{"compound": "the reaction SiClI3* → SiI3* + Cl* on Si-terminated CoSi2(111)", "method": "r2SCAN+rVV10//rev-vdW-DF2", "remark": "the same calculation in rev-vdW-DF2 missed its lab check", "reaction barrier measured from the adsorbed reactant [eV]": 1.05, "ETS relative to the gas-phase reactant [eV]": 0.36}